At the r2SCAN+rVV10 level, NaPbBrF2 (Cmcm) shows a density of 5.86 g/cm³ and a cohesive energy of 3.80 eV/atom.
At the r2SCAN+rVV10 level, Rb2GeS3 (C2/m) shows a shear modulus of 7 GPa and a Young's modulus of 19 GPa.
According to r2SCANh, CaSbO₂Br (P2₁/m) has a volume of 20.2 Å³ per atom.
At the PBE0 level, tetragonal double perovskite WCdSr₂O₆ shows a volume of 13.6 Å³ per atom.
At the DFT-r2SCAN level, U₅ON₃ (P3m1) shows a density of 15.41 g/cm³, an energy above competing phases of 61 meV/atom, a cohesive energy of 6.51 eV/atom and a states at Fermi level of 1.02 per eV per atom.
According to HSEsol, NaSrAs (P-62m) has a calculated band gap of 1.57 eV.
At the DFT-HSE06 level, MgLu₂BaO₅ (Pnma) shows a net moment of 0.00 μB per atom.
At the DFT-r2SCAN level, WNa₃Cl₆ (P3̄1c) shows an energy of formation of -1.62 eV per atom.